{"compound": "bare Al(111)", "system": "surface Al atom (bonded to 8 Al, and to F of the adsorbate; 0.3 Å above the adsorbate-free surface's top heavy atom; one of 2 alike) beside reacted MoF6 (split into F4Mo (on Al) and 2 × F (on Al)), coverage 0.91 per nm²", "method": "r2SCAN+rVV10", "remark": "other products may be lower", "shortest Al–Al bond length [angstrom]": 2.80, "longest Al–Al bond [angstrom]": 3.00, "Al(surface)-F(adsorbate) bond distance [angstrom]": 1.68}